Formula & Symmetry & Theory & Remark & ΔE_mix vs. P42/mnm Ti6C2N and P42/mnm Ti6O2N [meV/atom] \\
\hline
Ti12CO3N2 & Cmm2, no. 35 & GGA-PBEsol & doubtful: the cell and its end members may not have kept one structure & -13.06 \\